Simulation summary

m-hafnium(IV) oxide, Sn_Hf-Sn_Hf complex, charge -1, spin 1/2, about C1 symmetry, nucleus: O with 2 Sn at 2.05 to 2.43 Å and 2 Hf at 2.16 to 2.22 Å, 2.43 Å from the atom with the most spin by HSE06 (remark: this charge is never the stable one) -> principal ¹⁷O hyperfine value (smallest in size) -73.6 MHz, principal ¹⁷O hyperfine value (middle in size) -74.4 MHz, principal ¹⁷O hyperfine value (largest in size) -89.8 MHz, core-polarization part of the isotropic ¹⁷O hyperfine coupling 2.62 MHz
ordered Hf₀.₅Zr₀.₅O₂ (space group Pc), V_O-Ta_Hf complex, polar orthorhombic phase, Hf and Zr in alternate (001) planes, charge -2, spin 1/2, on the O site with 1 Hf and 2 Zr at a mean 2.11 Å, about C1 symmetry, nucleus: O with 2 Zr at 2.08 to 2.20 Å, 1 Hf at 2.15 Å and 1 Ta at 2.38 Å, 2.38 Å from the atom with the most spin by HSE06 -> principal ¹⁷O hyperfine value (smallest in size) -3.31 MHz, principal ¹⁷O hyperfine value (middle in size) -4.67 MHz, principal ¹⁷O hyperfine value (largest in size) -12.8 MHz, core-polarization part of the isotropic ¹⁷O hyperfine coupling 1.45 MHz